We ran DFT (PBEsol) on Be_Sn in SnTi₃ (Pm3̄m, No. 221) (1 out of 8) and found that its ΔE_sub is 1.29 eV. We ran DFT (PBEsol) on B substituting for N (next to 2 Nb and 4 Ti) in Ti3Nb2C2N3 (I4/mmm) (1 in 15) and found that its ΔE_sub is 1.86 eV. We ran DFT (r2SCAN) on N_O (site 1 of 6) in monoclinic barium iridium trioxide (C2/m, No. 12) (1 out of 18) (remark: doubtful: it includes the strain energy of another functional's geometry) and found that its ΔE_sub is 3.31 eV. We ran SevenNet-l3i5 (machine-learned potential) on As_S (next to 2 Ca and 4 Sn) in CaS₄Sn₃ (Cmmm, No. 65) (1 out of 16) (remark: doubtful: the cells may differ in a second way, such as a distortion that only some of them made, so their differences needn't come from the stated change) and found that its ΔE_sub is 0.97 eV. When Cl_S (next to 3 Cr and 1 In) in Cr₄CuInS₈ (F4̄3m, No. 216) (1 out of 16) is calculated with hybrid DFT (HSE06) (remark: doubtful: it includes the strain energy of another functional's geometry), the ΔE_sub is 0.81 eV. We ran DFT (PBEsol) on Pb substituting for P (site 4 of 5) in Nb8AsP7 (Amm2) (1 in 14) and found that its ΔE_sub is 4.46 eV. When Mg_Ti in ramsdellite-type titanium(IV) oxide (1 out of 8) is calculated with DFT (PBEsol), the ΔE_sub is 6.09 eV. When S_As (next to 4 In) in ordered In₀.₈₇₅Ga₀.₁₂₅P₀.₅As₀.₅ (Pmm2, No. 25) (1 out of 8) is calculated with mBEEF (remark: doubtful: it includes the strain energy of another functional's geometry), the ΔE_sub is -0.04 eV. When Sb_Si in C₂SiTi₃ (P6₃/mmc, No. 194) (1 out of 8) is calculated with PET-OMat-S (machine-learned potential), the ΔE_sub is 0.51 eV. We ran hybrid DFT (HSE06) on P substituting for Sb in RbKNaSb (F-43m) (1 in 8) (remark: doubtful: it includes the strain energy of another functional's geometry) and found that its ΔE_sub is 1.06 eV. When Sb_Sn in GeSn₂Te₄ (P1̄, No. 2) (1 out of 10) is calculated with DFT (r2SCAN), the ΔE_sub is 0.31 eV. We ran r2SCAN+rVV10 on Fe_Ca in scheelite-type calcium molybdenum oxide (I4₁/a, No. 88) (1 out of 4) and found that its ΔE_sub is 5.93 eV. We ran hybrid DFT (HSE06) on substitutional vanadium on the Nb site in CNb₂Si (P6₃/mmc, No. 194) (1 out of 16) and found that its ΔE_sub is 0.36 eV. When Cu substituting for Ga (9-fold site) in Sr2Ga2Al (C2/m) (1 in 12) is calculated with hybrid DFT (HSE06), the ΔE_sub is 0.77 eV. We ran N12 on Hf_In in chalcopyrite copper indium ditelluride (1 out of 8) (remark: doubtful: it includes the strain energy of another functional's geometry) and found that its ΔE_sub is 0.72 eV. We ran hybrid DFT (HSE06) on Rh_Ru in Co₃MoRu₃W (P6̄m2, No. 187) (1 out of 9) and found that its ΔE_sub is -0.48 eV.